Calculations on WZ AlN(0001) between (0001)-oriented ruthenium plates with no voltage across them (8 cation planes thick, hcp Ru strained to fit the film, abrupt single-domain model, with 1/3 H added for each outermost cation at its top interface, polarized away from the top interface) with r2SCAN+rVV10 (remark: not checked against measurements; sensitive to the k-mesh) yield an electric displacement at the centre of the film of 135.7 μC/cm2.